Calculated properties

Calculations on the band of the bend of OH bonded to Hf (mixed with the bend of OH bonded to Hf and Si; one mode per cell) at the reacting site after the step Hf-O-H* + Zr(NMe2)4 → Hf-O-Zr(NMe2)3* + HNMe2 (earlier: HfCl4 binds at O-H and loses Cl as HCl, then H2O replaces the grafted group's Cl with OH, releasing HCl (three times)) on α-cristobalite SiO2(101) with a single-silanol density of 4.9 nm⁻² (A_cell = 1.6 nm²) with r2SCAN+rVV10 (remark: such values missed their lab check in r2SCAN+rVV10; the product may have lower forms; less sure, as it couples to atoms that were held) yield a harmonic wavenumber of 567 cm⁻¹ and a harmonic wavenumber after deuteration (H → D) of 422 cm⁻¹.
With r2SCAN ΔSCF on r2SCAN+rVV10 geometries, we obtain for a surface O atom (bonded to Hf, and to Ta of the adsorbate; accepting an H bond from O; level with the adsorbate-free surface's top heavy atom) beside the adsorbed product of the step O-Ta(NtBu)(NEt2)2* + H2O → O-Ta(NtBu)(NEt2)(OH)* + HNEt2 (earlier: Ta(NtBu)(NEt2)3 binds at O-H and loses NEt2 as HNEt2) on hydroxylated monoclinic HfO2(-111), with 2.3 terminal OH and 2.3 bridging OH per nm² (coverage 0.76 per nm²) (remark: its lab check passed, but had no case like this; the product may have lower forms) an O 1s binding energy (referenced to the vacuum level of the adsorbate-free surface, calibrated to one measured line) of 535.53 eV, an O 1s relative binding energy (substrate line set to zero) of 0.33 eV, an initial-state part of BE(O 1s) − BE(substrate O 1s) of 0.38 eV and an O 1s XPS shift due to final-state effects, measured from the substrate's own peak of -0.05 eV.